Computed values

compound	system	theory	remark	intrinsic activation energy of the surface step, from the adsorbed reactant [eV]
bond-breaking step Si<sub>2</sub>H<sub>6</sub>* → SiH<sub>3</sub>SiH<sub>2</sub>* + H* on fluorine-precovered iridium (211), 12.8 F nm⁻²	1.09 nm² cell	rev-vdW-DF2	this method missed its lab check on clean surfaces' barriers; the layer rearranges into a higher form than its reference, and a lower one may exist; a pose with a barely broken bond is lower; an adsorbed state may be short-lived; it may split as it lands; the barrier may be too low, as DFT didn't follow the whole path; an earlier saddle may be higher	0.23